Simulation summary

At the HSE06 level, N on Se's site in free-standing monolayer WSe2 (2H) under 2% biaxial compression (remark: a lower bound, as the guest's own compounds aren't counted; not checked against measurements) shows a formation energy of the neutral defect under W-rich conditions, with μ_N referenced to N2 gas of 0.44 eV and a formation energy of the neutral defect under Se-rich conditions, with μ_N referenced to N2 gas of 1.39 eV.